transition-state theory on optB88-vdW//r2SCAN+rVV10 predicts that the reaction [C6H13F3NSi]* + Hf(NMe2)4 → NMe2* + [C6H13F3NSi]Hf(NMe2)3* (Hf(NMe2)4 = tetrakis(dimethylamido)hafnium) at a full inhibitor layer of (dimethylamino)dimethyl(3,3,3-trifluoropropyl)silane (bound by SiMe2(C2H4CF3)(NMe2) → SiC6H13NF3* + CH3*; 1.3 per nm²) on clean W(110) (1.48 nm² cell, gas at 10 Pa) (remark: not checked against measurements; an unconfirmed saddle; the reference layer relaxed to a lower form; with estimated vibrations) has a log10 of the rate constant of the reaction from the adsorbed state in s⁻¹ (250 °C) of -16.1.